[PBEsol] Ti5Si3Ge2 (Cm, #8), lattice fixed to that of Sn5Si3Ge2: density of states within about 0.2 eV of the Fermi level = 1.161 states/eV per atom
[PBEsol] HfFeBC (P4/nmm, #129), biaxially strained by +4.5% in the (001) plane, cell otherwise fixed (remark: not the ground state): density of states within about 0.2 eV of the Fermi level = 0.393 states/eV per atom, spin polarisation near the Fermi level = -52.58 %, largest spin moment on one atom = 1.420 μB, magnetocrystalline anisotropy (positive for an easy axis) = 0.064 meV/atom, magnetocrystalline anisotropy per volume (positive for an easy axis) = 0.915 MJ/m³, orbital moment of the most magnetic element = 0.051 μB
[HSE06] Sr2Pd3ZnGa4 (P-4m2, #115): density of states within about 0.2 eV of the Fermi level = 0.443 states/eV per atom
[PBEsol] TlRhCrO6 (P312, #149): density of states within about 0.2 eV of the Fermi level = 0.497 states/eV per atom, largest spin moment on one atom = 0.809 μB
[mBEEF] Sr5CaCd4 (P4/mmm, #123): density of states within about 0.2 eV of the Fermi level = 0.798 states/eV per atom
[PBEsol] Ti2NbGa2 (P4/mbm, #127): density of states within about 0.2 eV of the Fermi level = 0.970 states/eV per atom, shear modulus (Hill average) = 66.06 GPa, Young's modulus (Hill average) = 171.8 GPa, elastic constant C11 = 243.8 GPa, elastic constant C12 = 90.54 GPa, elastic constant C13 = 125.4 GPa
[PBEsol] FeGa2Al6 (P-62m): density of states within about 0.2 eV of the Fermi level = 0.294 states/eV per atom, spin polarisation near the Fermi level = 8.55 %, shear modulus (Hill average) = 47.30 GPa, Young's modulus (Hill average) = 120.9 GPa, elastic constant C11 = 176.3 GPa, elastic constant C12 = 62.23 GPa
[optPBE-vdW] Zr2VS4Se2 (P3m1), at 6 GPa: density of states within about 0.2 eV of the Fermi level = 0.391 states/eV per atom, spin polarisation near the Fermi level = -28.67 %, largest spin moment on one atom = 0.807 μB
[HSE06] TiW2Al5 (P4/mmm): density of states within about 0.2 eV of the Fermi level = 0.311 states/eV per atom
[PBEsol] TiW8 (I4/mmm, #139): density of states within about 0.2 eV of the Fermi level = 0.355 states/eV per atom
[r²SCAN] Re2SiGe (P21, #4): density of states within about 0.2 eV of the Fermi level = 0.658 states/eV per atom, shear modulus (Hill average) = 88.78 GPa, Young's modulus (Hill average) = 237.7 GPa, Poisson's ratio (Hill average) = 0.339, longitudinal speed of sound in a polycrystal = 5.116 km/s, transverse speed of sound in a polycrystal = 2.528 km/s
[PBEsol] Cs2NaNbOF5 (I4mm, #107), under uniaxial strain of +0.5% in the [110] direction: density of states within about 0.2 eV of the Fermi level = 0.539 states/eV per atom, energy relative to the unstrained cell = -0.121 meV/atom, uniaxial stress, positive in tension = 0.244 GPa
[LDA] Mg2CdGeS4 (Cm, #8): density of states within about 0.2 eV of the Fermi level = 0.033 states/eV per atom
[PBEsol] AuPbSb (F-43m, #216): density of states within about 0.2 eV of the Fermi level = 0.311 states/eV per atom, mean Fermi velocity = 7.219 10⁵ m/s
[rVV10] NiSbSe4 (C2/m, #12): density of states within about 0.2 eV of the Fermi level = 0.609 states/eV per atom
[WC] Ta5Cr4 (I4/mmm, #139): density of states within about 0.2 eV of the Fermi level = 0.870 states/eV per atom
[WC] Ti3VC3N (R3m): density of states within about 0.2 eV of the Fermi level = 0.342 states/eV per atom
[WC] Hf3Ga2 (P4/mbm, #127), (001) biaxial strain, ε = +2%: density of states within about 0.2 eV of the Fermi level = 0.990 states/eV per atom
[PBEsol] InBiS2 (C2/m), at 1.5 GPa: density of states within about 0.2 eV of the Fermi level = 0.137 states/eV per atom
[vdW-DF-cx] VPd7 (Fm-3m, #225): density of states within about 0.2 eV of the Fermi level = 1.469 states/eV per atom, spin polarisation near the Fermi level = 35.63 %, largest spin moment on one atom = 1.589 μB
[vdW-DF-cx] Cu2Al3 (P-3m1), +0.8% uniaxial strain along [1-100]: density of states within about 0.2 eV of the Fermi level = 0.287 states/eV per atom, energy relative to the unstrained cell = 0.328 meV/atom, uniaxial stress, positive in tension = 0.813 GPa
[HLE17] PtNb2Se6 (C2/m): density of states within about 0.2 eV of the Fermi level = 0.171 states/eV per atom
[LDA] Sr4Rh2Au2CN (I4/mmm): density of states within about 0.2 eV of the Fermi level = 0.316 states/eV per atom
[PBEsol] Ti4AlC2O (P-6m2, #187): density of states within about 0.2 eV of the Fermi level = 0.367 states/eV per atom, shear modulus (Hill average) = 138.7 GPa, Young's modulus (Hill average) = 331.9 GPa, elastic constant C11 = 386.1 GPa, elastic constant C12 = 85.65 GPa, elastic constant C13 = 86.67 GPa